Computed values

| formula | space group | method | remark | ΔH_mix relative to Mg2Sc3Ag (P4/mmm) and Cd2Sc3Ag (P4/mmm) [meV/atom] |
|---|---|---|---|---|
| tetragonal Mg-Cd-Sc-Ag compound MgCdSc3Ag | I4/mmm | rSCAN | doubtful: it includes the strain energy of another functional's geometry | -7.395 |